{"compound": "ScInO3", "space_group": "P-3m1", "method": "B3LYP", "calculated band gap [eV]": 2.19}
{"compound": "ordered Hg0.5Zn0.5F2", "system": "(100) thin film, about 10 Å thick ({110} on the underlying tetragonal axes), with Cl for the outermost F", "method": "LDA", "calculated band gap [eV]": 0.42}